With DD-r²SCAN, we obtain for a bismuth-on-yttrium substitution (Bi_Y) in C-type yttrium sesquioxide (6-fold O-coordinated Y site, mean distance 2.28 Å, total magnetic moment 1 μB for q = +1 and 0 μB for q = 0) (remark: one charge is never the lowest (negative U)) a transition level above valence band (+1/0) of 2.34 eV and a transition level below conduction band (+1/0) of 4.48 eV.